Computed values

HSE06 gives Hf3N3SeCl (No. 166) a calculated Eg^dir of 3.01 eV. r²SCAN predicts that L21 ScNi2Ga has a ΔHf of -0.56 eV/atom. rev-vdW-DF2 gives cubic cesium titanium iodide an average volume per atom of 41.1 Å^3/atom. PET-OMat, harmonic (on a structure that the potential relaxed and DFT didn't) predicts that BaFe2O3 (No. 71) (element: Fe) has a lowest Γ-point optical phonon frequency from a machine-learned potential (negative if imaginary) of -91 cm⁻¹, a ML-potential frequency of the top Gamma-point phonon excluding the LO shift of 508 cm⁻¹, a lowest phonon frequency at cell-doubling wavevectors from a machine-learning potential (negative if imaginary) of -62 cm⁻¹, a most negative phonon frequency (MLIP, 0 if no imaginary modes) of -91 cm⁻¹ and a maximum phonon frequency (machine-learning potential) of 572 cm⁻¹.